Calculated properties

We ran DFT-LDA on a neutral B interstitial in Mg2YAg (Cmcm) (32-site supercell) and found that its density of states N(E) averaged over approximately EF ± 0.4 eV is 0.630 states/eV per atom.